monoclinic HfO2 [P21/c], Tc on Hf's site, in its lowest form at each charge by DD-r2SCAN (remark: not checked against measurements) -> transition level above valence band (0/-1) 4.44 eV, pressure coefficient of the transition level's height above the valence band (0/-1) 21 meV/GPa, pressure coefficient of the transition level's depth below the conduction band (0/-1) -13 meV/GPa
YAG (Y3Al5O12) [Ia-3d], interstitial Mo by G0W0@r2SCAN + r2SCAN relaxation energies (remark: a lower state may be missing; less sure for a partly filled d or f shell; the host's gap may be too narrow; not converged with the cell's size; not checked against measurements) -> transition level above valence band (+1/0) 5.62 eV
diamond-cubic germanium [Fd$\bar{3}$m], substitutional F impurity by r2SCAN with HSE06 band edges (remark: an unsure finite-size correction; not converged with the cell's size; spin-orbit coupling matters here, and is left out; this method missed its lab check) -> transition level above valence band (0/-1) 0.40 eV, transition level below conduction band (0/-1) 0.36 eV
α-arsenic(III) selenide, Hf dopant on an As site, 4e Wyckoff site, 3 Se neighbours, mean distance 2.42 Å by G0W0@r2SCAN + r2SCAN+rVV10 relaxation energies (remark: spin-orbit coupling matters here, and is left out; less sure for a partly filled d or f shell; not converged with the cell's size; not checked against measurements) -> transition level above valence band (+1/0) 1.46 eV
wurtzite AlN [P63mc], O on N's site next to a vacancy of Al, in its lowest form at each charge by DFT (r2SCAN) (remark: the spin is unsure; not checked against measurements) -> transition level above valence band (0/-1) 1.51 eV, pressure coefficient of the transition level's height above the valence band (0/-1) 3 meV/GPa, pressure coefficient of the transition level's depth below the conduction band (0/-1) 39 meV/GPa
cubic diamond (carbon), substitutional N impurity, lowest-energy configuration for each charge state by DFT (r2SCAN) -> transition level above valence band (0/-1) 4.05 eV, pressure coefficient of the transition level's height above the valence band (0/-1) 5 meV/GPa, pressure coefficient of the transition level's depth below the conduction band (0/-1) 0 meV/GPa
diamond cubic elemental silicon [Fd$\bar{3}$m], vacancy paired with a Li interstitial, total magnetic moment 3 μB for q = 0 and 2 μB for q = -1 by HISS (remark: the spin is unsure; this method missed its lab check) -> transition level above valence band (0/-1) 0.90 eV, transition level below conduction band (0/-1) 0.51 eV
2H-WS2 [P63/mmc], Al on W's site by G0W0@r2SCAN + r2SCAN+rVV10 relaxation energies (remark: a charge may not be stable; a doubtful quasiparticle; not converged with the cell's size; not checked against measurements) -> transition level above valence band (-2/-3) 1.74 eV
wurtzite gallium mononitride [P6$_3$mc], W dopant on a Ga site by G0W0@r2SCAN + r2SCAN relaxation energies (remark: spin-orbit coupling matters here, and is left out; less sure for a partly filled d or f shell; an unsure finite-size correction; the host's gap may be too narrow; not converged with the cell's size; not checked against measurements) -> transition level above valence band (+3/+2) 1.57 eV
substitutional Y on the Se site in freestanding 1T-PtSe$_2$ monolayer by rev-vdW-DF2 (remark: the same atoms are lower as another defect; such values missed their lab check) -> transition level above valence band (+1/0) 0.28 eV, transition level below conduction band (+1/0) 1.03 eV, transition level relative to the vacuum level (+1/0) -5.58 eV, transition level above valence band (0/-1) 0.75 eV, transition level below conduction band (0/-1) 0.55 eV, transition level relative to the vacuum level (0/-1) -5.11 eV
substitutional C on the Se site in freestanding 1T-SnSe$_2$ monolayer by hybrid DFT (HSE06) (remark: depends on the cell's size; the same atoms are lower as another defect; such values missed their lab check) -> transition level above valence band (0/-1) 1.57 eV, transition level below conduction band (0/-1) -0.05 eV, transition level relative to the vacuum level (0/-1) -5.01 eV
Dy2O3 [Ia-3], interstitial As by G0W0@r2SCAN + r2SCAN relaxation energies (remark: a lower state may be missing; the host's gap may be too narrow; a doubtful quasiparticle; not converged with the cell's size; not checked against measurements; 4f levels left out) -> transition level above valence band (+1/-1) 3.73 eV